First-principles data

* Cr3Pt (space group P6_3/mmc): rVV10 electronic DOS in a window of about ±0.2 eV centered on the Fermi energy 1.216 states/eV per atom
* HfSiC2 (space group P3m1), +1% uniaxial strain along [0001]: AM05 calculated E_gap 1.12 eV
* B2 TiRu (space group Pm-3m), +1.6% biaxial strain in the (110) plane, other dimensions held: SevenNet-l3i5 (machine-learned potential) wavenumber of the lowest-lying optical phonon at the Brillouin zone centre (negative if imaginary) 115.9 cm^-1
* CdZnS2 (space group P3m1), +1% biaxial strain in the (0001) plane, other dimensions held: HSE06@PBE calculated minimum direct energy gap 2.336 eV
* ScTaMo2 (space group P2/m), +2% biaxial strain in the (001) plane: revTPSS calculated E_gap 0.00 eV
* Sc4AlN5 (space group R-3m), +1.2% biaxial strain in the (0001) plane: DFT-PBE (remark: doubtful: the gap is so narrow that the bands may be crossed or inverted) calculated E_gap 0.10 eV
* Zn2STe (space group R3m), -0.8% biaxial strain in the (0001) plane: PBE+D3 (remark: doubtful: the gap is so narrow that the bands may be inverted) effective mass of electrons 0.10 m_e
* PbSrZr2O6 (space group Fm-3m): DFT (LDA) polycrystalline Poisson's ratio ν (Hill average) 0.282, speed of sound (longitudinal, polycrystalline) 6.636 km s⁻¹, transverse wave speed c_T in a polycrystalline solid 3.657 km s⁻¹, Debye temperature Θ_D from the average sound velocity 505.0 K